First-principles data

crystal  space group  system  method  remark  log10 of the vacancy-to-host-atom ratio at which half of the fluorine is trapped at 100 °C  log10 of the vacancy-to-host-atom ratio at which half of the fluorine is trapped at 400 °C  log10 of the vacancy-to-host-atom ratio at which half of the fluorine is trapped at 800 °C
TiSi2  Cmcm  F trapped at a vacancy of Si, the lowest of the inequivalent Si sites  r²SCAN+rVV10 on rescaled r²SCAN geometries  not checked against measurements  -33.5  -18.8  -12.0